First-principles data

According to optB86b-vdW, a scheelite-type strontium tungsten oxide(0 0 1) slab (11.8 Å thick layer) (remark: doubtful: it includes the strain energy of another functional's geometry) has a surface energy γ of 0.65 J/m^2.
According to PET-OMat-S (machine-learned potential), a CuTiSn(101̄0) slab (space group P6₃mc) (15.3 Å thick layer) has a surface energy γ of 1.36 J/m^2.
According to GGA-PBEsol, the (110) surface of PtNiSi (space group F-43m) (9.7 Å film) has a surface energy γ of 1.74 J/m^2.
At the GGA-PBE level, the (0 1 0) facet of alumotantite (aluminum orthotantalate) (5.6 Å thick layer) (remark: doubtful: it includes the strain energy of another functional's geometry) shows a surface energy γ of 0.91 J/m^2.
According to r²SCAN, a hexagonal trisodium phosphide(0001) slab (space group P6₃/mmc) (13.2 Å thick layer) (remark: doubtful: it includes the strain energy of another functional's geometry) has a surface energy γ of 0.38 J/m^2.
At the LDA level, the (001) surface of TiO2(B) (space group C2/m) (12.7 Å film) shows a surface energy γ of 0.85 J/m^2. Measurements on TiO2 (rutile, P42/mnm) find a mean surface energy of 2.2 J/m² (calorimetry).
According to GGA-PBEsol, an Ag₃Zn(1 1 1) slab (space group Pm3̄m) (9.2 Å thick layer) has a surface energy γ of 0.99 J/m^2.
At the LDA level, an α-gallium sesquioxide(0001) slab (4.5 Å thick layer) (remark: doubtful: it includes the strain energy of another functional's geometry) shows a surface energy γ of 1.91 J/m^2.
According to GGA-PBEsol, a Cd₃HgZnTe₅(0 1 0) slab (space group Cm) (9.1 Å thick layer) has a surface energy γ of 0.25 J/m^2.
At the r²SCAN level, a PtAuIn₄(112̄0) slab (space group R3̄m) (9.3 Å thick layer) (remark: doubtful: it includes the strain energy of another functional's geometry) shows a surface energy γ of 0.87 J/m^2.
At the PW91 level, the (001) surface of β-SbO2 (space group C2/c) (3.9 Å film) (remark: doubtful: it includes the strain energy of another functional's geometry) shows a surface energy γ of 0.96 J/m^2.
At the AM05 level, the (1 1 0) facet of LiAlH₄ (lithium alanate) (space group P4̄3m) (8.5 Å thick layer) (remark: doubtful: it includes the strain energy of another functional's geometry) shows a surface energy γ of 0.17 J/m^2.
According to GGA-PBE, a TaWSi₄(1 0 0) slab (space group C2/m) (4.0 Å thick layer) has a surface energy γ of 2.12 J/m^2.
At the SevenNet-l3i5 (machine-learned potential) level, a NbV(0 1 0) slab (space group Cmmm) (9.3 Å thick layer) shows a surface energy γ of 1.71 J/m^2.
According to r²SCAN+D4, the (111) surface of L12 MgAg3 (space group Pm-3m) (9.4 Å film) (remark: doubtful: it includes the strain energy of another functional's geometry) has a surface energy γ of 1.07 J/m^2.
According to GGA-PBE, the (0 1 0) facet of Au₂O₃ (gold sesquioxide) (space group Fdd2) (12.8 Å thick layer) (remark: doubtful: it includes the strain energy of another functional's geometry) has a surface energy γ of 1.10 J/m^2.
According to r²SCAN, an In₂GaAl₂As₅(112̄0) slab (space group R3m) (4.1 Å thick layer) has a surface energy γ of 0.54 J/m^2.
According to r²SCAN, a tetragonal molybdenum monoboride(1 1 0) slab (4.4 Å thick layer) (remark: doubtful: it includes the strain energy of another functional's geometry) has a surface energy γ of 2.76 J/m^2.
At the revPBE+D3 level, an α-copper indium selenide(1 1 0) slab (4.1 Å thick layer) (remark: doubtful: it includes the strain energy of another functional's geometry) shows a surface energy γ of 0.59 J/m^2.
At the PET-OMAD-S (machine-learned potential) level, an AuInTe₂(112̄0) slab (space group R3m) (4.6 Å thick layer) shows a surface energy γ of 0.15 J/m^2.
According to RPBE, the (110) surface of CoTi (space group Pm-3m) (4.2 Å film) (remark: doubtful: it includes the strain energy of another functional's geometry) has a surface energy γ of 1.77 J/m^2.
At the GGA-PBE level, a SnCdTe₂(112̄0) slab (space group R3̄m) (6.7 Å thick layer) shows a surface energy γ of 0.33 J/m^2.
At the GGA-PBE level, the (11-20) surface of HfZrN2 (space group P-6m2) (7.9 Å film) shows a surface energy γ of 2.46 J/m^2.
At the revPBE+D3(BJ) level, the (100) surface of orthorhombic ZnGeN2 (space group Pna21) (5.4 Å film) (remark: doubtful: it includes the strain energy of another functional's geometry) shows a surface energy γ of 1.99 J/m^2.
According to GGA-PBEsol, a TiVSi₄(0 1 0) slab (space group Amm2) (6.9 Å thick layer) has a surface energy γ of 2.00 J/m^2.
According to GGA-PBEsol, a WMo₂(0 0 1) slab (space group I4/mmm) (14.1 Å thick layer) has a surface energy γ of 3.59 J/m^2.
According to LDA, a WC-type niobium(III) nitride(112̄0) slab (8.9 Å thick layer) (remark: doubtful: it includes the strain energy of another functional's geometry) has a surface energy γ of 3.33 J/m^2.
According to GGA-PBEsol, the (10-10) surface of hcp Pd (space group P63/mmc) (7.1 Å film) (remark: doubtful: the cells may differ in a second way, such as a distortion that only some of them made, so their differences needn't come from the stated change) has a surface energy γ of 1.71 J/m^2. Measurements on Pd (fcc, Fm-3m) find a mean surface energy of 2.1 J/m².
At the GGA-PBE level, a CoAuSi₂(0 1 0) slab (space group Pmc2₁) (18.1 Å thick layer) shows a surface energy γ of 1.35 J/m^2.
At the GGA-PBEsol level, an Au₄Cu(0 0 1) slab (space group C2/m) (17.5 Å thick layer) (remark: doubtful: it includes the strain energy of another functional's geometry) shows a surface energy γ of 1.13 J/m^2. In the lab, Cu0.2Au0.8 (alloy) shows a mean surface energy of 1.14 J/m² (1123 K).
According to MACE-MPA-0 (machine-learned potential), a Mo₃CP₂(101̄0) slab (space group R32) (7.8 Å thick layer) has a surface energy γ of 2.07 J/m^2.
At the r²SCAN+rVV10 level, a WGeSi(1 0 0) slab (space group Cmcm) (9.3 Å thick layer) (remark: doubtful: it includes the strain energy of another functional's geometry) shows a surface energy γ of 2.34 J/m^2.